Computed values

With PW91, we obtain for Heusler LiAg2In (Fm-3m) (remark: doubtful) a mean density of states in a window of roughly ±0.4 eV centred on E_F of 0.303 states/eV per atom. With GFN1-xTB (tight binding), we obtain for chlorine incorporated on the sulfur sublattice (site 4 of 4) in W3ReS8 (Pmm2) (6.25% Cl) a mean density of states in a window of roughly ±0.4 eV centred on E_F of 0.180 states/eV per atom. Calculations on gallium incorporated on the silicon sublattice in HgSiN2 (R3m) (1 in 7) with SCAN (remark: doubtful: the average over energy may be far from the value at the Fermi level itself, and can even change the other way) yield a mean density of states in a window of roughly ±0.4 eV centred on E_F of 0.184 states/eV per atom. Calculations on BiSb3 (R3m) with DFT (PBE) yield a mean density of states in a window of roughly ±0.4 eV centred on E_F of 0.220 states/eV per atom. Calculations on WN (P3m1) (under +1% of biaxial strain in the (0001) plane) with SCAN yield a mean density of states in a window of roughly ±0.4 eV centred on E_F of 0.486 states/eV per atom. Calculations on Li (lithium metal) (R-3m) (under +2% of biaxial strain in the (111) plane) with DFT (PBEsol) yield a mean density of states in a window of roughly ±0.4 eV centred on E_F of 0.471 states/eV per atom. With PBE+D3(BJ), we obtain for a neutral sulfur monovacancy (site 3 of 3) in WVS3Se (P3m1) (24-atom cell) a mean density of states in a window of roughly ±0.4 eV centred on E_F of 0.285 states/eV per atom. With WC, we obtain for Mn substituting for Co in CoNiSi4 (R-3m) (1 in 4) a mean density of states in a window of roughly ±0.4 eV centred on E_F of 0.294 states/eV per atom. With r2SCAN+rVV10, we obtain for a neutral molybdenum monovacancy in A15 Mo3Al (Pm-3n) (32-atom cell) a mean density of states in a window of roughly ±0.4 eV centred on E_F of 0.537 states/eV per atom. Calculations on neutral antisite silicon on the germanium sublattice (site 5 of 5) in ordered Sn0.125Ge0.625Si0.25 (P3m1) (32-atom cell) with DFT (PBE) yield a mean density of states in a window of roughly ±0.4 eV centred on E_F of 0.079 states/eV per atom. Calculations on IrWO5 (Pm) with DFT-LDA yield a mean density of states in a window of roughly ±0.4 eV centred on E_F of 0.257 states/eV per atom. With DFT (r2SCAN), we obtain for YNi4B (P6/mmm) a mean density of states in a window of roughly ±0.4 eV centred on E_F of 0.541 states/eV per atom. With DFT (PBEsol), we obtain for a 2D sheet of TiSnTe2Se2 (remark: doubtful: the cell's symmetry or starting geometry may have kept it from a lower structure) a mean density of states in a window of roughly ±0.4 eV centred on E_F of 0.384 states/eV per atom. Calculations on a neutral Nb vacancy (site 6 of 8) in Nb4CP3 (P3m1) (48-atom cell) with DFT-LDA yield a mean density of states in a window of roughly ±0.4 eV centred on E_F of 0.447 states/eV per atom. With DFT (r2SCAN), we obtain for WNbS2Se2 (P3m1) a mean density of states in a window of roughly ±0.4 eV centred on E_F of 0.367 states/eV per atom. Calculations on a neutral carbon monovacancy (site 2 of 2) in Zr5Al2C3 (C2/m) (30-atom cell) with r2SCAN+D3(BJ)-ATM yield a mean density of states in a window of roughly ±0.4 eV centred on E_F of 0.377 states/eV per atom. With GFN1-xTB (tight binding), we obtain for a neutral molybdenum monovacancy (site 1 of 2) in NbWMo2S8 (Pmm2) (24-atom cell) a mean density of states in a window of roughly ±0.4 eV centred on E_F of 0.563 states/eV per atom. Calculations on scandium incorporated on the titanium sublattice in TiMoS2Te2 (P3m1) (1 in 4) with DFT-LDA yield a mean density of states in a window of roughly ±0.4 eV centred on E_F of 0.403 states/eV per atom. Calculations on NiAs-type aluminum arsenide (P6_3/mmc) with SCAN yield a mean density of states in a window of roughly ±0.4 eV centred on E_F of 0.176 states/eV per atom. Calculations on nitrogen incorporated on the carbon sublattice (next to 6 Nb) in TiNbAlC (P-3m1) (25% N) with SCAN yield a mean density of states in a window of roughly ±0.4 eV centred on E_F of 0.342 states/eV per atom. Calculations on iridium incorporated on the platinum sublattice (next to 4 Co and 8 Cu) in Co3Pt2Cu3 (P-4m2) (25% Ir) with WC yield a mean density of states in a window of roughly ±0.4 eV centred on E_F of 1.059 states/eV per atom, a DOS spin polarization near E_F of -58.26 %, a total spin moment per cell of 12.91 Bohr magnetons and a largest local spin magnetic moment μ_spin of 1.889 Bohr magnetons. Calculations on neutral antisite cobalt on the nickel sublattice (next to 4 Fe and 8 Ni) in FeCoNi6 (P4/mmm) (32-atom cell) with DFT (PBEsol) yield a mean density of states in a window of roughly ±0.4 eV centred on E_F of 1.131 states/eV per atom, a DOS spin polarization near E_F of -66.74 %, a total spin moment per cell of 34.68 Bohr magnetons and a largest local spin magnetic moment μ_spin of 2.773 Bohr magnetons. With PBE+D3(BJ), we obtain for a neutral Nb-on-Hf antisite in HfZrNbS6 (P3m1) (36-atom cell) a mean density of states in a window of roughly ±0.4 eV centred on E_F of 0.345 states/eV per atom. With SCAN, we obtain for Ta3B4 (Immm) a mean density of states in a window of roughly ±0.4 eV centred on E_F of 0.258 states/eV per atom.